r2SCAN meta-GGA gives Hf$_{3}$Pt$_{8}$Ta (space group Immm) a mean distance from Ta to its 10 nearest neighbours of 2.791 Å.